Calculated properties

| compound | symmetry | system | theory | remark | result |
|---|---|---|---|---|---|
| gas-phase ligand exchange between In(CH3)3 and SiF4 to form In(CH3)2F and SiF3CH3 | - | - | ωB97M-V//ωB97X-D3(BJ) | - | Eckart tunneling factor at the highest transition state (100 °C) 1; Eckart tunneling factor at the highest transition state (200 °C) 1; Eckart tunneling factor at the highest transition state (300 °C) 1; Eckart tunneling factor at the highest transition state (400 °C) 1 |
| bare InP(110) | - | reaction As(CH3)3(g) → As(CH3)2* + CH3* (dissociative adsorption; As(CH3)2 goes to the P atom and CH3 to the In atom) at two bonded surface atoms (bare In and bare P), computational cell spanning 1.47 nm^2 | r2SCAN+rVV10 | - | change in the cell's outward dipole (at the transition state, from the surface before the step) 0.55 e Å; change in the cell's outward dipole (with the products adsorbed, from the surface before the step) 0.33 e Å |
| the reaction CNH2* → CNH* + H* on Co/Si-terminated CoSi2(110) | - | - | r2SCAN+rVV10//rev-vdW-DF2 | not checked against measurements | reaction energy (each species adsorbed separately) 0.21 eV |
| inward diffusion of S at the Si-terminated ZrSi2(021) surface | - | axes c < a < b, 1.6 S atoms/nm², from its most stable site on the surface to that up to 2.58 Å deep | BEEF-vdW on rescaled rev-vdW-DF2 geometries | not checked against measurements | overall barrier (without zero-point energy) 4.85 eV |
| H interstitial near the Al2O3–Si(001) interface | - | 0.1 Å into the Si from interface 1, the upper (001) face of Si against Al2O3, bonded to 1 O at charge +1, bonded to 1 Si at charge -1 | HSE06 | one site in one model; this method missed its lab check | transition level above valence band of Si (+1/0) 0.61 eV; transition level below conduction band of Si (+1/0) 0.51 eV; transition level above valence band of amorphous Al2O3 (+1/0) 2.80 eV; transition level below conduction band of amorphous Al2O3 (+1/0) 2.64 eV; transition level above valence band of Si (0/-1) 0.64 eV; transition level below conduction band of Si (0/-1) 0.49 eV |
| amorphous mixed oxide of indium, gallium and zinc in the atomic proportions 3:2:1 | - | O atom (bonded to 2 In, 1 Ga and 1 Zn at 1.84 to 2.20 Å), undefected host, quenched structure no. 5 | r2SCAN with semicore states | such values missed their lab check; a learned potential made the glass | quadrupole coupling C_Q of ¹⁷O 2.32 MHz |
| the reaction Rh(CH2CHCHCH2)(Cp)* → Rh(CH2CHCHCH)(Cp)* + H* on Rh(111) precovered with 1.9 (Cp) per nm² | - | 1.57 nm² cell | harmonic transition-state theory on optB88-vdW//rev-vdW-DF2 | the same calculation in rev-vdW-DF2 missed its lab check on clean surfaces' barriers; may be too fast, as any rise to the separated fragments isn't counted | log10 of the reaction probability per collision from the gas (300 °C, if the layer doesn't block it) 0.0 |
| amorphous In-Ga oxide (In:Ga = 3:1) | - | 20 O atoms (those within 4 Å of the defect) at an O vacancy with one H 3.6 Å away (charge -1; as H on metal; the missing O was bonded to 3 In and 1 Ga; the metals nearest to the vacant site are Ga at 1.3 Å, In at 1.7 Å, In at 2.6 Å, In at 2.6 Å and In at 3.7 Å) | r2SCAN | not checked against measurements; a learned potential made the glass; metals trap two of the electrons, and in HSE06 such forms are almost never as stable as charge +1; without the cell's charged background, about 0.2 eV higher per unit of positive charge | mean initial-state O 1s binding-energy shift (relative to the same atoms without the defect) -0.05 eV |
| amorphous mixed oxide of indium, gallium and zinc in the atomic proportions 2:1:2 | - | O atom (bonded to 1 In and 3 Zn; 2.66 Å from the defect) at an O vacancy (charge +2; the missing O was bonded to 2 In and 1 Zn; nearest metals In at 1.7 Å, In at 2.4 Å, Zn at 2.8 Å, Ga at 3.1 Å and Zn at 3.5 Å) | r2SCAN | not checked against measurements; a learned potential made the glass; without the cell's charged background, about 0.2 eV higher per unit of positive charge; with the core hole its sign may differ | initial-state O 1s binding-energy shift (relative to its element's mean in the defect-free film) 0.36 eV; initial-state O 1s binding-energy shift (relative to the same atom without the defect) 0.44 eV |
| ZrO2(-111) (monoclinic, fluorinated surface, 18.0 F/nm²) | - | reaction Zr* + 4 F* + 4 Htfac(g) → Zr vacancy + Zr(tfac)4(g) + 4 HF(g) (tfac = trifluoroacetylacetonate) at a top Zr atom (originally bonded to 6 F; already out on the surface, 6.4 Å from its lattice site), on a reconstructed surface, cell area 1.33 nm² | ωB97M-V//r2SCAN+rVV10 | r2SCAN+rVV10 missed its lab check on which materials etch; the surface has many rebuilt forms, and lower ones may exist; the surface is metastable, as it has a lower form | overall reaction energy per atom removed 1.92 eV |
| H-Si(100) surface (2×1, 1 H on each dimer atom) | - | etch step H2O2(g) → H2O (near the surface, with no covalent bond to it) + O (on the site's neighbour Si and a further Si), with the surface's Si-Si parted (the first reaction of H2O2 near the Si-Si back bond of (*Si)2(*SiH)SiH; biaxially strained by -2%), lateral cell size: 1.14 nm² | transition-state theory on r2SCAN+rVV10 | this method missed its lab check on barriers; another bond may react more easily | log10 of the rate of crossing the barrier in s⁻¹ (from the gas at 1 Torr, per free site, 25 °C) -6.1; log10 of the rate of crossing the barrier in s⁻¹ (from the gas at 1 Torr, per free site, 250 °C) -2.3; log10 of the rate of crossing the barrier in s⁻¹ (from the gas at 1 Torr, per free site, 600 °C) -0.1; log10 of the rate constant of crossing the barrier in s⁻¹ (from the adsorbed state, 25 °C) 0.0; log10 of the rate constant of crossing the barrier in s⁻¹ (from the adsorbed state, 250 °C) 5.3; log10 of the rate constant of crossing the barrier in s⁻¹ (from the adsorbed state, 600 °C) 8.2 |
| non-crystalline In-Zn oxide of metal composition In:Zn = 2:1 | - | 96 O atoms, undefected host, quenched structure no. 8 | r2SCAN | not checked against measurements; a learned potential made the glass | mean initial-state O 1s binding-energy shift (of the 10 bonded to 2 In and 1 Zn, relative to the mean of all) -0.39 eV; mean initial-state O 1s binding-energy shift (of the 19 bonded to 2 In and 2 Zn, relative to the mean of all) 0.01 eV; mean initial-state O 1s binding-energy shift (of the 11 bonded to 3 In, relative to the mean of all) -0.12 eV; mean initial-state O 1s binding-energy shift (of the 29 bonded to 3 In and 1 Zn, relative to the mean of all) 0.13 eV; mean initial-state O 1s binding-energy shift (of the 19 bonded to 4 In, relative to the mean of all) 0.13 eV; mean initial-state O 1s binding-energy shift (of the 4 bonded to 1 In and 3 Zn, relative to the mean of all) -0.01 eV |
| H_i near the interfaces of HfO2 with a SiO2 interlayer on Si(110) | - | 1.2 Å into the Si from interface 1, the upper (110) face of Si against SiO2, bonded to 1 O at charge +1, bonded to 1 Si at charge -1 | TASK | one site in one model; shallow levels aren't counted; its depth differs with its charge | stable charge with the Fermi level at the VBM of Si 1 e; stable charge with the Fermi level at the CBM of Si -1 e |
| InP (F-43m) with Ca on 1.56% of the In sites (3.1×10²⁰ cm⁻³) | - | periodic array of neutral dopants, at the undoped r2SCAN+rVV10 lattice, no spin-orbit coupling | TASK on r2SCAN geometries | not checked against measurements | shift of the valence band edge on doping (aligned at the host's cores) 0.023 eV; spectral weight kept by the valence band edge 96 %; share of the valence band edge on Ca 1.1 %; shift of the conduction band edge on doping (aligned at the host's cores) 0.039 eV; spectral weight kept by the conduction band edge 96 %; share of the conduction band edge on Ca 0.0 % |
| diamond-cubic Ge | Fd-3m | Sn on Ge's site next to interstitial H, at the measured lattice, charge 0, spin 1/2, about C3v symmetry, nucleus: Ge with 4 Ge at 2.44 to 2.45 Å and 1 H at 2.77 Å, 3.97 Å from the atom with the most spin, mean of 3 alike | DD-PBE0 on HSE06 geometries | this charge is never the stable one; sensitive to the k-mesh; the isotropic part lacks core polarization | isotropic ⁷³Ge hyperfine coupling a -23.0 MHz; axial ⁷³Ge hyperfine coupling b (A∥ = a + 2b) -2.24 MHz |
| F-covered AlN(0001) having three F atoms for each four uppermost Al, at an adsorbed HF coverage of 4.0 nm⁻² | - | reaction HF(g) → HF(surface, split or whole), in-plane supercell area: 1.00 nm2 | HSE06//r2SCAN+rVV10 | not checked against measurements; a rebuilt layer, which a real surface needn't reach; the polar slab has an unscreened field | mean reaction energy (from zero up to this coverage) -2.05 eV; mean reaction energy (from 2.0 per nm² up to this coverage) -2.27 eV |